Calculated properties

InGaZnO4 (amorphous, low density, 4.75 g/cm³), In atom (bonded to 5 O; 3.98 Å from the defect) at an O vacancy holding one H (charge +1; as H on metal; the missing O was bonded to 2 In, 1 Ga and 1 Zn; nearest metals Zn at 2.1 Å, Ga at 2.2 Å, In at 2.6 Å, In at 2.7 Å and Ga at 3.3 Å) by r2SCAN meta-GGA (remark: not checked against measurements; a learned potential made the glass; without the cell's charged background, about 0.2 eV higher per unit of positive charge; with the core hole its sign may differ) → initial-state ΔBE(In 1s) vs. the In mean in the defect-free film 0.25 eV, initial-state In 1s core-level shift (CLS) from the same atom's binding energy in the pristine structure 0.09 eV